Calculations on a defect pair of hafnium on the aluminum site and hafnium on the aluminum site in wurtzite AlN (charge +1, spin 1/2, about Cs symmetry, nucleus: Al with 4 N at 1.85 to 1.90 Å, 3.24 Å from the atom with the most spin) with HSE (remark: the isotropic part lacks core polarization) yield a principal ²⁷Al hyperfine coupling of smallest magnitude of 12.0 MHz, an intermediate-magnitude principal value of the ²⁷Al hyperfine tensor of 12.5 MHz and a largest-magnitude principal value of the ²⁷Al hyperfine tensor of 15.0 MHz.

With HSE, we obtain for Co on Al's site in alpha-Al2O3 in R-3c (charge -1, spin 3/2, about C3 symmetry, nucleus: Al with 6 O at 1.89 to 1.93 Å, 2.7 Å from the atom with the most spin) (remark: the isotropic part lacks core polarization) a principal ²⁷Al hyperfine coupling of smallest magnitude of -1.11 MHz, an intermediate-magnitude principal value of the ²⁷Al hyperfine tensor of -1.11 MHz and a largest-magnitude principal value of the ²⁷Al hyperfine tensor of 1.71 MHz.